Simulation summary

| formula | case | theory | remark | reaction energy for dissociation at 0 K [eV] |
|---|---|---|---|---|
| the gas-phase dissociation Pt(OH)(hfac)⁻ → Pt(hfac)⁻ + OH | hfac: hexafluoroacetylacetonato | ωB97M-V//ωB97X-D3(BJ) | not checked against measurements; a ground state's spin is unsure | 4.03 |